Calculated properties

Q: What does B3PW91 give for MnC2N2S2 in C2/m (spins 120° spiral)?
A: The magnetization M is 0.00 μB per atom.